First-principles data

Task: estimate the r2SCAN result for α-lithium iodate ([0001] axis strained uniaxially by +1%).
Answer: electron effective mass 0.75 m0